Computed values

When the reaction [C4H7O]* + MoF6 → F* + [C4H7O]MoF5* at a full inhibitor layer of butanal (bound by butanal → C4H7O* + ½ H2; 4.0 per nm²) on bare W(110) (1.48 nm² cell, gas at 10 Pa) is calculated with transition-state theory on r²SCAN+rVV10 (remark: not checked against measurements; from a constrained structure, not a true saddle; the top may be a constrained point on the way into the layer; with estimated vibrations), the log10 k_r (reverse reaction, k_r in s⁻¹) at 400 °C is 4.4.